Calculated properties

Calculations on MoP<sub>2</sub>O<sub>7</sub> (space group P2<sub>1</sub>) with r²SCAN+U yield an other spins edge below the valence band top of 1.38 eV and an other spins edge above the conduction band bottom of 1.15 eV. Calculations on IrCs2I2Br4 (space group I4/mmm, no. 139) with r²SCAN+rVV10 yield a nearest neighbours (Ir–Br) of 2.50 Å, a nearest neighbours (Ir–I) of 2.66 Å and a nearest neighbours (Cs–Br) of 3.75 Å. Calculations on K<sub>2</sub>Ni<sub>3</sub>PdF<sub>12</sub> (space group R-3m) with r²SCAN+U yield an effective density of valence states at 300 K of 1.3e+20 per cm³, a distance to the next valence band of its spin of 0.30 eV and a distance to the valence top of the other spin of 0.23 eV. Calculations on K2Ni(CO3)(PO4) (space group P21/m) with r²SCAN+U yield an electron mass (normal to the bc plane) of 41 m_e. Calculations on AuCu3-type LaBi<sub>3</sub> with r²SCAN+rVV10 yield a plasma frequency of 6.54 eV, a rms Fermi velocity of 9.63 ×10⁵ m/s and a resistivity times mean free path of 11.6 ×10⁻¹⁶ Ω m². Calculations on C10H11NO4S (space group P-1) with r²SCAN+rVV10 shifted to the HSE06 gap yield a refractive index at long wavelengths of 1.76, an electronic permittivity of 3.10, a refractive index at 589 nm of 1.81, a birefringence at long wavelengths of 0.325, a birefringence at 589 nm of 0.388 and a Abbe number of 18. Calculations on Rb<sub>2</sub>SrP<sub>2</sub>O<sub>7</sub> (space group C2/c) with DFT-r2SCAN yield a mean Bader charge (Rb) of 0.88 e, a mean Bader charge (Sr) of 1.70 e, a mean Bader charge (P) of 3.85 e and a mean Bader charge (O) of -1.59 e. With r²SCAN+rVV10 shifted to the HSE06 gap, we obtain for CsCaInS3 (space group Cmcm) a refractive index at 589 nm (along a) of 2.14, a refractive index at 589 nm (along b) of 2.11 and a refractive index at 589 nm (along c) of 2.19. Calculations on AmS<sub>2</sub>Cl<sub>2</sub> (space group C2/m) with DFT-HSE06 yield a calculated band gap of 0.73 eV. Calculations on YPt<sub>4</sub>Zn (space group F-43m) with DFT-r2SCAN yield a mean Bader charge (Y) of 1.87 e, a mean Bader charge (Pt) of -0.58 e and a mean Bader charge (Zn) of 0.46 e. With DFT-r2SCAN, we obtain for Ca<sub>2</sub>Cu<sub>4</sub>Ga<sub>3</sub>Sn (space group P-4m2) a colour CIELAB (L*) of 87, a colour CIELAB (a*) of -1, a colour CIELAB (b*) of 10 and a colour CIELAB (C*) of 10. With DFT-r2SCAN, we obtain for Ta<sub>4</sub>Mo<sub>3</sub>Rh (space group Pmmm) a plasma frequency of 4.95 eV, a rms Fermi velocity of 4.95 ×10⁵ m/s, a resistivity times mean free path of 11.3 ×10⁻¹⁶ Ω m², a lowest plasma frequency of 4.64 eV, a highest plasma frequency of 5.29 eV and a resistivity times mean free path along best axis of 9.98 ×10⁻¹⁶ Ω m². Calculations on KCrSe<sub>2</sub> (space group R-3m) with DFT-r2SCAN yield a mean Bader charge (K) of 0.78 e, a mean Bader charge (Cr) of 1.29 e and a mean Bader charge (Se) of -1.04 e. Calculations on LaBi2O4I (space group P4/mmm) with DFT-HSE06 yield a calculated least direct gap of 2.43 eV, a calculated band gap with spin-orbit coupling of 1.58 eV and a calculated least direct gap with spin-orbit coupling of 1.76 eV. Calculations on NaLuP<sub>2</sub>Se<sub>6</sub> (space group P-31c) with r²SCAN+rVV10 yield an electron effective mass of 1.40 electron masses. Calculations on C<sub>16</sub>H<sub>12</sub>N<sub>2</sub>O (space group P-1) with r²SCAN+rVV10 yield a volume of 9.5 Å³ per atom. With r²SCAN+rVV10, we obtain for C10H20N2O8 (space group Pc) a hole mass (at 10° from [101]) of 6.3 m_e and a hole mass (at 4° from [10−1]) of 41 m_e. With DFT-r2SCAN, we obtain for Zr<sub>2</sub>IrPd (space group Amm2) a bulk modulus of 166 GPa. Calculations on PuZr<sub>2</sub>F<sub>11</sub> (space group Ibam) with DFT-r2SCAN yield a volume of 15.5 Å³ per atom. Calculations on CaZn<sub>2</sub>Al<sub>4</sub> (space group Cmmm) with DFT-r2SCAN yield a wavelength (dip in reflectance) of 610 nm and a reflectance (dip in reflectance) of 70 %. Calculations on Rh<sub>6</sub>BSb<sub>2</sub> (space group C2/m) with DFT-r2SCAN yield a unscreened plasma energy of free electrons of 2.46 eV, a least unscreened plasma energy over polarisations of 2.35 eV, a lowest plasmon of 21.91 eV, a plasmonic quality −ε1/ε2 at 633 nm of 0.16, a sunlight absorbed by an opaque piece of 39 % and a daylight through a 10 nm film of 14 %. Calculations on Ba<sub>2</sub>EuPuO<sub>6</sub> (space group P2<sub>1</sub>/c) with r²SCAN+U yield an electrons per atom (filled shells, Ba 5p) of 5.9, a band centre from the valence band top (filled shells, Ba 5p) of -11.34 eV, an electrons per atom (filled shells, Eu 5d) of 1.3, a band centre from the valence band top (filled shells, Eu 5d) of -2.79 eV, an electrons per atom (filled shells, Eu 4f) of 6.2 and a band centre from the valence band top (filled shells, Eu 4f) of -0.90 eV. With DFT-r2SCAN, we obtain for BaYB<sub>12</sub> (space group P4/mmm) a states at the Fermi level per eV per atom of its element (Ba 5d) of 0.11, a states at the Fermi level per eV per atom of its element (Y 4d) of 0.37 and a states at the Fermi level per eV per atom of its element (B 2p) of 0.040. Calculations on CaNi4In (space group F-43m) with DFT-r2SCAN yield a reflectance (450 nm) of 43 %, a reflectance (550 nm) of 61 %, a reflectance (633 nm) of 70 % and a reflectance (650 nm) of 71 %.